formula, space group, case, functional, remark, result
orthorhombic AlNbO4 (aluminum niobate), "Cmmm, No. 65", -, HSE06 hybrid DFT, -, V/N 10.2 Å3/atom
cubic Rh7Ti, "Fm-3m, No. 225", -, vdW-DF3-opt1, -, enthalpy of formation -0.35 eV atom⁻¹
half-Heusler NiSbY, -, -, DFT (PBEsol), without LO-TO splitting, ω_max(Γ) 202 cm⁻¹
tetragonal CuSn2, "I4/mcm, No. 140", -, HSE06 hybrid DFT, -, enthalpy of formation 0.07 eV atom⁻¹
tetragonal AuFRaSe, "P4/nmm, No. 129", biaxially strained by -1% in the (110) plane, HSE06 hybrid DFT, -, calculated band gap E_g 1.07 eV
orthorhombic Hf3InTi, "Imm2, No. 44", [100] axis strained uniaxially by +1%, DFT-LDA, -, "density of electronic states g(E) within roughly 0.2 eV on either side of the Fermi level 1.148 states/eV per atom; elastic strain energy 0.153 meV/atom; σ (uniaxial, tension positive) 0.649 GPa"
hexagonal ordered RbCd0.5Zn0.5As, "P-6m2, No. 187", -, DFT (PBEsol), without LO-TO splitting, ω_max(Γ) 218 cm⁻¹
monoclinic Ga3Se2Te, "Cm, No. 8", biaxially strained by +1% in the (001) plane, r²SCAN+D3(BJ), -, V/N 27.1 Å3/atom
monoclinic ordered AlTe0.5S0.5, "C2/m, No. 12", -, r²SCAN+D3(BJ)-ATM, -, enthalpy of formation -0.70 eV atom⁻¹
rhombohedral ordered ZnS0.8Te0.2, "R3m, No. 160", at 4.5 gigapascals, TASK, -, calculated minimum direct band gap 1.713 eV
rhombohedral B5P3Sb2, "R3m, No. 160", -, DFT (PBEsol), without LO-TO splitting, ω_max(Γ) 787 cm⁻¹
Al5PSb4, I-4, -, HSE06 hybrid DFT, -, calculated band gap E_g 1.79 eV